{"compound": "NbTaAsP", "space_group": "Imm2, #44", "system": "(0 1 0) slab, 5.2-Å-thick slab", "method": "GGA-PBE", "E_vac − EF [eV]": 4.5}
{"compound": "Nb2SC", "space_group": "Imm2, #44", "system": "(0 1 0) slab, 9.5-Å-thick slab", "method": "GGA-PBE", "E_vac − EF [eV]": 4.5}
{"compound": "NiCoAsSb", "space_group": "P3m1, #156", "system": "(11-20) slab, 7.4-Å-thick slab", "method": "GGA-PBEsol", "E_vac − EF [eV]": 4.8}
{"compound": "NbTaCN", "space_group": "R3m, #160", "system": "(11-20) slab, 4.7-Å-thick slab", "method": "GGA-PBEsol", "E_vac − EF [eV]": 4.2}
{"compound": "WMoSi4", "space_group": "Cmmm", "system": "(010) surface, 15.8 Å film", "method": "GGA-PBEsol", "E_vac − EF [eV]": 4.6}
{"compound": "NbTaC2", "space_group": "P4/mmm, #123", "system": "(1 1 0) slab, 6.7-Å-thick slab", "method": "rev-vdW-DF2", "E_vac − EF [eV]": 3.9}
{"compound": "NbTiCN", "space_group": "R3m, #160", "system": "(11-20) slab, 7.6-Å-thick slab", "method": "GGA-PBEsol", "E_vac − EF [eV]": 3.6}
{"compound": "TiSn2S4Se2", "space_group": "C2/m", "system": "sheet, 1 layer", "method": "LDA", "E_vac − EF [eV]": 6.0}
{"compound": "VCrAs2", "space_group": "Pmc21", "system": "(010) surface, 6.2 Å film", "method": "GGA-PBEsol", "E_vac − EF [eV]": 3.4}
{"compound": "Ti2AlN", "space_group": "P63/mmc", "system": "(11-20) surface, 7.4 Å film", "method": "GGA-PBEsol", "E_vac − EF [eV]": 3.4}
{"compound": "PtNi", "space_group": "R-3m, #166", "system": "(10-10) slab, 4.6-Å-thick slab", "method": "GGA-PBEsol", "E_vac − EF [eV]": 5.4}
{"compound": "GeSiC", "space_group": "C2/m, #12", "system": "(0 1 0) slab, 6.9-Å-thick slab", "method": "GGA-PBE", "E_vac − EF [eV]": 4.4}